Task: estimate the PBEsol result for single-layer CuInP2S6 with the CuInP2S6 structure (+4% in-plane biaxial strain, coherent polarization reversal, lattice parameters held fixed) (remark: not checked against measurements).
Answer: switching barrier 252.21 meV per 10-atom cell